Calculated properties

r2SCAN+rVV10 shifted to the HSE06 gap run on SmErNCl3 [C2/m] finished: long-wavelength limit of the optical refractive index n∞ = 2.00, ion-clamped dielectric constant = 3.99, refractive index at 589 nm = 2.05, long-wavelength birefringence = 0.064, birefringence value (Δn) at λ = 589 nm = 0.077, Vd = 27
r2SCAN shifted to the HSE06 gap run on SrRhNpO6 [P-31c] finished: long-wavelength limit of the optical refractive index n∞ = 2.40, ion-clamped dielectric constant = 5.75, refractive index at 589 nm = 2.93, long-wavelength birefringence = 0.481, birefringence value (Δn) at λ = 589 nm = 1.069, direct absorption edge (α = 1 μm⁻¹) = 1.86 eV
r2SCAN+rVV10 shifted to the HSE06 gap run on Cs2NdTbTe4 [P-3m1] finished: long-wavelength limit of the optical refractive index n∞ = 2.48, ion-clamped dielectric constant = 6.14, refractive index at 589 nm = 2.79, long-wavelength birefringence = 0.115, birefringence value (Δn) at λ = 589 nm = 0.224, direct absorption edge (α = 1 μm⁻¹) = 2.63 eV
r2SCAN+rVV10 shifted to the HSE06 gap run on NaTlB2Br8 [R-3] finished: long-wavelength limit of the optical refractive index n∞ = 1.91, ion-clamped dielectric constant = 3.66, refractive index at 589 nm = 1.96, long-wavelength birefringence = 0.013, birefringence value (Δn) at λ = 589 nm = 0.016, Vd = 31
r2SCAN shifted to the HSE06 gap run on Cs2KPu3O12 [R-3m] finished: long-wavelength limit of the optical refractive index n∞ = 2.14, ion-clamped dielectric constant = 4.60, refractive index at 589 nm = 2.32, long-wavelength birefringence = 0.185, birefringence value (Δn) at λ = 589 nm = 0.356, direct absorption edge (α = 1 μm⁻¹) = 2.90 eV
r2SCAN+rVV10 shifted to the HSE06 gap run on Na2TcI8 [C2/m] finished: long-wavelength limit of the optical refractive index n∞ = 2.34, ion-clamped dielectric constant = 5.48, refractive index at 589 nm = 3.03, long-wavelength birefringence = 0.693, birefringence value (Δn) at λ = 589 nm = 1.519, direct absorption edge (α = 1 μm⁻¹) = 2.03 eV
r2SCAN shifted to the HSE06 gap run on Li3GaH6 [P2_1/c] finished: long-wavelength limit of the optical refractive index n∞ = 2.02, ion-clamped dielectric constant = 4.10, refractive index at 589 nm = 2.10, long-wavelength birefringence = 0.042, birefringence value (Δn) at λ = 589 nm = 0.047, Vd = 20
r2SCAN+rVV10 shifted to the HSE06 gap run on RbKRuCl6 [P312] finished: long-wavelength limit of the optical refractive index n∞ = 1.79, ion-clamped dielectric constant = 3.19, refractive index at 589 nm = 1.85, long-wavelength birefringence = 0.030, birefringence value (Δn) at λ = 589 nm = 0.045, direct absorption edge (α = 1 μm⁻¹) = 2.51 eV
r2SCAN+U shifted to the HSE06 gap run on FePaTcO6 [P-31c] finished: long-wavelength limit of the optical refractive index n∞ = 2.52, ion-clamped dielectric constant = 6.37, refractive index at 589 nm = 2.82, long-wavelength birefringence = 0.217, birefringence value (Δn) at λ = 589 nm = 0.199, direct absorption edge (α = 1 μm⁻¹) = 2.42 eV
r2SCAN shifted to the HSE06 gap run on Cs2PbHgF6 [Fm-3m] finished: long-wavelength limit of the optical refractive index n∞ = 1.70, ion-clamped dielectric constant = 2.88, refractive index at 589 nm = 1.74, Vd = 23, direct absorption edge (α = 1 μm⁻¹) = 4.29 eV, calculated excess of the optical onset over the energy gap = 0.79 eV
r2SCAN+rVV10 shifted to the HSE06 gap run on Rb2ThBr4F2 [C2/m] finished: long-wavelength limit of the optical refractive index n∞ = 1.72, ion-clamped dielectric constant = 2.96, refractive index at 589 nm = 1.75, long-wavelength birefringence = 0.108, birefringence value (Δn) at λ = 589 nm = 0.122, Vd = 36
r2SCAN+rVV10 shifted to the HSE06 gap run on Cs2SrU3S8 [R3m] finished: long-wavelength limit of the optical refractive index n∞ = 2.14, ion-clamped dielectric constant = 4.58, refractive index at 589 nm = 2.40, long-wavelength birefringence = 0.405, birefringence value (Δn) at λ = 589 nm = 0.706, direct absorption edge (α = 1 μm⁻¹) = 2.69 eV
r2SCAN+rVV10 shifted to the HSE06 gap run on C11H17Br2InN4OS [P-1] finished: long-wavelength limit of the optical refractive index n∞ = 1.90, ion-clamped dielectric constant = 3.63, refractive index at 589 nm = 2.07, long-wavelength birefringence = 0.523, birefringence value (Δn) at λ = 589 nm = 0.858, direct absorption edge (α = 1 μm⁻¹) = 2.77 eV
r2SCAN+rVV10 shifted to the HSE06 gap run on Na2Al2Sb3 [P21/c] finished: long-wavelength limit of the optical refractive index n∞ = 3.19, ion-clamped dielectric constant = 10.2, refractive index at 589 nm = 3.90, long-wavelength birefringence = 0.307, birefringence value (Δn) at λ = 589 nm = 0.578, direct absorption edge (α = 1 μm⁻¹) = 1.43 eV
r2SCAN shifted to the HSE06 gap run on K3Ho2YO6 [C2/m] finished: long-wavelength limit of the optical refractive index n∞ = 1.80, ion-clamped dielectric constant = 3.23, refractive index at 589 nm = 1.82, long-wavelength birefringence = 0.068, birefringence value (Δn) at λ = 589 nm = 0.073, Vd = 44
r2SCAN shifted to the HSE06 gap run on Na2PbSnF6 [R3] finished: long-wavelength limit of the optical refractive index n∞ = 1.67, ion-clamped dielectric constant = 2.78, refractive index at 589 nm = 1.70, long-wavelength birefringence = 0.003, birefringence value (Δn) at λ = 589 nm = 0.006, Vd = 28
r2SCAN+rVV10 shifted to the HSE06 gap run on C14H8S2 [P2_1/c] finished: long-wavelength limit of the optical refractive index n∞ = 2.03, ion-clamped dielectric constant = 4.14, refractive index at 589 nm = 2.16, long-wavelength birefringence = 0.626, birefringence value (Δn) at λ = 589 nm = 0.774, Vd = 10
r2SCAN+rVV10 shifted to the HSE06 gap run on C19H13N5O2 [Cc] finished: long-wavelength limit of the optical refractive index n∞ = 1.78, ion-clamped dielectric constant = 3.16, refractive index at 589 nm = 1.83, long-wavelength birefringence = 0.218, birefringence value (Δn) at λ = 589 nm = 0.242, Vd = 22
r2SCAN shifted to the HSE06 gap run on CuAuS4 [P2_1/m] finished: long-wavelength limit of the optical refractive index n∞ = 3.28, ion-clamped dielectric constant = 10.8, refractive index at 589 nm = 4.42, long-wavelength birefringence = 0.684, birefringence value (Δn) at λ = 589 nm = 1.464, direct absorption edge (α = 1 μm⁻¹) = 1.76 eV
r2SCAN shifted to the HSE06 gap run on BaGeV2O8 [C2/m] finished: long-wavelength limit of the optical refractive index n∞ = 1.93, ion-clamped dielectric constant = 3.74, refractive index at 589 nm = 1.98, long-wavelength birefringence = 0.079, birefringence value (Δn) at λ = 589 nm = 0.083, Vd = 28
r2SCAN shifted to the HSE06 gap run on Ba2GaO3F [P4/nmm] finished: long-wavelength limit of the optical refractive index n∞ = 1.87, ion-clamped dielectric constant = 3.51, refractive index at 589 nm = 1.90, long-wavelength birefringence = 0.024, birefringence value (Δn) at λ = 589 nm = 0.030, Vd = 38
r2SCAN+rVV10 shifted to the HSE06 gap run on Tl2SeO3 (thallous selenite) [C2/m] finished: long-wavelength limit of the optical refractive index n∞ = 2.18, ion-clamped dielectric constant = 4.74, refractive index at 589 nm = 2.28, long-wavelength birefringence = 0.110, birefringence value (Δn) at λ = 589 nm = 0.121, Vd = 15
r2SCAN+rVV10 shifted to the HSE06 gap run on Cs2Li2BaBr6 [C2/m] finished: long-wavelength limit of the optical refractive index n∞ = 1.65, ion-clamped dielectric constant = 2.72, refractive index at 589 nm = 1.67, long-wavelength birefringence = 0.021, birefringence value (Δn) at λ = 589 nm = 0.023, Vd = 36
r2SCAN shifted to the HSE06 gap run on Lu2Si2O7 (lutetium disilicate) [P4_32_12] finished: long-wavelength limit of the optical refractive index n∞ = 1.78, ion-clamped dielectric constant = 3.18, refractive index at 589 nm = 1.80, long-wavelength birefringence = 0.014, birefringence value (Δn) at λ = 589 nm = 0.014, Vd = 68; vs observed: Lu2Si2O7 (C2/m): refractive index 1.74 (Ce-doped)
r2SCAN+rVV10 shifted to the HSE06 gap run on LiTlPaCl6 [P-31c] finished: long-wavelength limit of the optical refractive index n∞ = 1.73, ion-clamped dielectric constant = 2.98, refractive index at 589 nm = 1.75, long-wavelength birefringence = 0.000, birefringence value (Δn) at λ = 589 nm = 0.001, Vd = 40
r2SCAN+rVV10 shifted to the HSE06 gap run on Gd4CoCl5 [C2/m] finished: long-wavelength limit of the optical refractive index n∞ = 2.67, ion-clamped dielectric constant = 7.13, refractive index at 589 nm = 2.66, long-wavelength birefringence = 0.337, birefringence value (Δn) at λ = 589 nm = 0.471, direct absorption edge (α = 1 μm⁻¹) = 1.15 eV
r2SCAN+U shifted to the HSE06 gap run on Zn2Mn3O8 [Pmn2_1] finished: long-wavelength limit of the optical refractive index n∞ = 2.37, ion-clamped dielectric constant = 5.61, refractive index at 589 nm = 2.49, long-wavelength birefringence = 0.190, birefringence value (Δn) at λ = 589 nm = 0.222, Vd = 14
r2SCAN shifted to the HSE06 gap run on Na4SiS4 [P-421c] finished: long-wavelength limit of the optical refractive index n∞ = 1.94, ion-clamped dielectric constant = 3.75, refractive index at 589 nm = 2.00, long-wavelength birefringence = 0.011, birefringence value (Δn) at λ = 589 nm = 0.012, Vd = 22
r2SCAN+U shifted to the HSE06 gap run on KMgFe(PO4)2 [P2_1/c] finished: long-wavelength limit of the optical refractive index n∞ = 1.66, ion-clamped dielectric constant = 2.75, refractive index at 589 nm = 1.69, long-wavelength birefringence = 0.043, birefringence value (Δn) at λ = 589 nm = 0.054, Vd = 29
r2SCAN shifted to the HSE06 gap run on CsBaNpO4 [I4mm] finished: long-wavelength limit of the optical refractive index n∞ = 1.91, ion-clamped dielectric constant = 3.66, refractive index at 589 nm = 1.95, long-wavelength birefringence = 0.096, birefringence value (Δn) at λ = 589 nm = 0.090, Vd = 29
r2SCAN shifted to the HSE06 gap run on K3AlF6 [Fm-3m] finished: long-wavelength limit of the optical refractive index n∞ = 1.38, ion-clamped dielectric constant = 1.90, refractive index at 589 nm = 1.38, Vd = 120, direct absorption edge (α = 1 μm⁻¹) = 9.21 eV, calculated excess of the optical onset over the energy gap = 0.50 eV; vs observed: K3AlF6 (I41/a): refractive index 1.377 (at 589 nm)
r2SCAN+U+rVV10 shifted to the HSE06 gap run on MoBr2Cl [Pmmn] finished: long-wavelength limit of the optical refractive index n∞ = 2.13, ion-clamped dielectric constant = 4.54, refractive index at 589 nm = 2.25, long-wavelength birefringence = 0.205, birefringence value (Δn) at λ = 589 nm = 0.260, Vd = 12